Calculated properties

compound  space group  system  functional  median phonon mean free path for heat conduction [nm]  median heat-carrier speed [km s⁻¹]  median phonon scattering time for heat-carrying modes [ps]
holmium orthoferrite (FeHoO3)  -  temp. 600 K  r2SCAN+U  20  2.8  6.4
CdAs2  No. 92  temp. 300 K  r2SCAN+rVV10  180  1.9  68